Computed values

Formula & System & Functional & Remark & Average anion displacement during polarization switching, measured against the cations [Å] & Path-averaged Z* per anion [e] \\
\hline
polar orthorhombic (Pca21) Hf₀.₅Zr₀.₅O₂ with Y on 12.5% of the cation sites and Nb on 12.5% of the cation sites & σ = 0, Hf₁₂Zr₁₂Y₄Nb₄O₆₄ SQS (one configuration), homogeneous P reversal through Pbcm, O anions traversing the metal planes & r2SCAN+rVV10 & - & 0.702 & -2.02 \\
Sr-doped polar orthorhombic HfO₂ (Pca2₁) with Sr on 3.12% of cation sites and charge-compensating vacancies on 1.56% of O sites & (111) film, -3% biaxial strain, Hf₃₁SrO₆₃ SQS cell, homogeneous polarization switching via the tetragonal phase & r2SCAN+rVV10 & the tetragonal structure is no minimum here, so the path may pass by others & 0.574 & -1.95 \\
wurtzite Al0.75Sc0.25N with Hf on 6.25% of the cation sites and compensating vacancies on 2.08% of the cation sites & stress-free, one quasi-random Al32Sc12Hf3N48 cell, uniform polarization reversal through the layered hexagonal structure & r2SCAN+rVV10 & - & 0.958 & -3.03 \\
Y–Sc co-doped polar o-phase HfO₂ (Pca2_1) with Y on 3.12% and Sc on 3.12% of cation sites, compensated by vacancies on 1.56% of O sites & zero stress, one Hf₃₀YScO₆₃ SQS supercell, coherent switching path through the t-phase & r2SCAN+rVV10 & - & 0.542 & -1.94 \\